Computed values

## Co solute atom at a CSL interface of Ir(111) and Ti(0001), most stable site, one solute atom per 1.02 nm², matched at 16:13 surface cells, rotated by 13.9°, Ti strained by 2.7% and 2.7%
r2SCAN meta-GGA results
remark: an idealized interface, with no sites tried inside the Ti; the interface's composition is only metastable; a lower structure may exist
closest Co-Ir separation at the solute atom: 2.63 angstrom
q_Bader of the Co solute: 0.57 e
atomic magnetic moment of the Co solute, Hirshfeld partitioning: 1.89 μB
Voronoi volume of the Co solute: 13.8 Å³